Task: estimate the r2SCAN+rVV10 with HSE06 band edges result for P63/mmc LaSeF(0001) on Fm-3m PbSe(111).
Answer: ΔE_v (film relative to the substrate) -1.17 eV and ΔE_c (film relative to the substrate) 0.968 eV

Q: What does r2SCAN+rVV10 with HSE06 band edges give for Pnma Bi2S3(100) on P213 ZrOS(110)?
A: The ΔE_v (film relative to the substrate) is 0.393 eV and the ΔE_c (film relative to the substrate) is -1.46 eV.